Simulation summary

With DFT (r2SCAN), we obtain for zinc blende AlN with Ge on 6.25% of the cation sites and compensating vacancies on 2.08% of the cation sites (stress-free, one quasi-random Al44Ge3N48 cell) (remark: not checked against measurements) an energy relative to the wurtzite-type (B4) structure of 49.3 meV per formula unit.

With DFT (LDA), we obtain for rock salt GaN with Sb on 4.17% of the cation sites (stress-free, one quasi-random Ga46Sb2N48 cell) (remark: the same calculation in r2SCAN+rVV10 missed its lab check; an electronic state is unsure; a structure has almost no gap, so the k-mesh may be too coarse) an energy relative to the wurtzite-type (B4) structure of 810.2 meV per formula unit.

Calculations on dysprosium-doped zinc blende GaN, 16.7 at.% on the cation sublattice (0 GPa, Ga40Dy8N48 quasirandom supercell, single configuration) with HSE06 on r2SCAN+rVV10 geometries (remark: not checked against measurements) yield an energy relative to the wurtzite-type (B4) structure of 50.7 meV per formula unit.

With r2SCAN+rVV10, we obtain for zinc blende GaN in which O replaces 12.5% of the anions and 4.17% of the cation sites are vacant for charge compensation (unstrained Ga46N42O6 supercell) (remark: not checked against measurements) an energy relative to the wurtzite-type (B4) structure of 22.5 meV per formula unit.

Calculations on AlN:Ga (83.3 cat%), layered hexagonal structure with the layers fixed flat (0 GPa, Ga40Al8N48 quasirandom supercell, single configuration) with DFT (r2SCAN) (remark: not checked against measurements) yield an energy relative to the wurtzite-type (B4) structure of 469.8 meV per formula unit.

With DFT (r2SCAN), we obtain for layered hexagonal (held flat) Al0.83Sc0.17N with Ga on 8.33% of the cation sites (stress-free, one quasi-random Al36Sc8Ga4N48 cell) (remark: not checked against measurements) an energy relative to the wurtzite-type (B4) structure of 182.5 meV per formula unit.

With DFT (LDA), we obtain for calcium-substituted bulk AlN in the graphite-like hexagonal phase (sheets held planar, 18.8% of cations substituted, compensated by removing 6.25% of the nitrogen) (0 GPa, Al39Ca9N45 quasirandom supercell, single configuration) (remark: not checked against measurements) an energy relative to the wurtzite-type (B4) structure of 142.4 meV per formula unit.

With HSE06 on r2SCAN+rVV10 geometries, we obtain for AlN with dual cation substitution by Zn (12.5%) and Mo (4.17%) in the layered-hexagonal (h-BN-type) phase, layers held planar (0 GPa, Al40Zn6Mo2N48 quasirandom supercell, single configuration) (remark: not checked against measurements; a structure has almost no gap, so the k-mesh may be too coarse) an energy relative to the wurtzite-type (B4) structure of 188.3 meV per formula unit.

With HSE06 on r2SCAN+rVV10 geometries, we obtain for GaN:Sc (58.3 cat%), layered hexagonal structure with the layers fixed flat (0 GPa, Sc28Ga20N48 quasirandom supercell, single configuration) (remark: not checked against measurements) an energy relative to the wurtzite-type (B4) structure of 36.2 meV per formula unit.

With DFT (LDA), we obtain for zinc blende GaN with Ca on 8.33% of the cation sites and Zr on 8.33% of the cation sites (stress-free, one quasi-random Ga40Ca4Zr4N48 cell) (remark: not checked against measurements) an energy relative to the wurtzite-type (B4) structure of 28.2 meV per formula unit.

Calculations on gallium-doped zinc blende AlN, 16.7 at.% on the cation sublattice (0 GPa, Al40Ga8N48 quasirandom supercell, single configuration) with DFT (PBEsol) (remark: not checked against measurements) yield an energy relative to the wurtzite-type (B4) structure of 35.1 meV per formula unit.

With HSE06 on r2SCAN+rVV10 geometries, we obtain for indium-doped zinc blende GaN, 25 at.% on the cation sublattice (0 GPa, Ga36In12N48 quasirandom supercell, single configuration) (remark: not checked against measurements) an energy relative to the wurtzite-type (B4) structure of 23.8 meV per formula unit.